DFT results

DFT-r2SCAN run on CuAu-I ordered In0.5Ga0.5As [P-4m2] finished: E_f = -0.4 eV atom⁻¹
DFT-r2SCAN run on trigonal Bi2SeS2 [P-3m1] finished: E_f = -0.4 eV atom⁻¹
r2SCAN+rVV10 run on tetragonal Rb2MgSiS4 [I-4] finished: E_f = -1.4 eV atom⁻¹
DFT-r2SCAN run on rhombohedral Rb2Hg3In [R-3m] finished: E_f = -0.2 eV atom⁻¹